Calculated properties

Mg-Ir-In compound MgIr2In4 (space group R-3m, No. 166), 193Ir Mössbauer spectroscopy / r2SCAN / isomer shift against Ir metal (Ir) 0.43 mm/s